In-Ga-Zn oxide (amorphous, 3:1:1 metal atomic ratio), O atom (neighbours In at 2.09 Å (which has 6 O), In at 2.21 Å (5 O), In at 2.22 Å (6 O), Zn at 2.37 Å (5 O); 2.62 Å from the defect) at an O vacancy with one H 2.2 Å away (charge -1; as H on metal; the missing O was bonded to 2 In and 1 Zn; the metals nearest to the vacant site are In at 1.6 Å, Zn at 1.7 Å, In at 2.4 Å, Ga at 3.3 Å and In at 3.5 Å) by HSE06 ΔSCF on r²SCAN geometries (remark: not checked against measurements; a learned potential made the glass; it may ionize in a larger cell; metals trap two of the electrons, and in HSE06 such forms are almost never as stable as charge +1; without the cell's charged background, about 0.2 eV higher per unit of positive charge) => O 1s core-level binding energy shift relative to the O average in the defect-free film -0.65 eV